Ca2Pt4Ga3Si (P-4m2) was studied in r2SCAN, where its Im ε_inter at ħω = 3 eV equals 6.8 and its Im ε_inter at ħω = 5 eV equals 6.4. Within r2SCAN, tetragonal ordered NbW0.2Mo0.8 (P4/mmm, No. 123) is found to have an Im ε_inter at ħω = 3 eV of 21 and an Im ε_inter at ħω = 5 eV of 21. Within r2SCAN, trigonal Ti3NbSn2C2 (P3m1, No. 156) is found to have an Im ε_inter at ħω = 3 eV of 14 and an Im ε_inter at ħω = 5 eV of 13. orthorhombic BaSr2Au4 (Immm, No. 71) was studied in r2SCAN, where its Im ε_inter at ħω = 3 eV equals 6.0 and its Im ε_inter at ħω = 5 eV equals 5.1.